Within scalar-relativistic LDA, the Ni + La system (two neutral atoms in free space) (collision: head-on, energy: CM frame, electronic state: lowest found) (remark: not checked against measurements) is found to have an internuclear separation at closest approach for E = 1 eV of 1.589 angstrom, an internuclear separation at closest approach for E = 3 eV of 1.543 angstrom, an internuclear separation at closest approach for E = 10 eV of 1.436 angstrom, an internuclear separation at closest approach for E = 30 eV of 1.275 angstrom, an internuclear separation at closest approach for E = 100 eV of 1.057 angstrom and an internuclear separation at closest approach for E = 300 eV of 0.854 angstrom.
Within DFT-PBEsol, C at the Ir(111)/β-Si3N4(0001) coincidence interface (A = 1.60 nm² per solute, coincidence lattice of 25:3 surface meshes, azimuthal rotation 30°, Si3N4 strained by 3.2% and 3.2%) (remark: the same calculation in r2SCAN missed its lab check; an idealized interface, with no sites tried inside the Si3N4) is found to have a Rice-Wang embrittlement energy per solute atom, signed negative for embrittlers and positive for cohesion enhancers, solute ending up on the Ir fracture surface of 0.35 eV.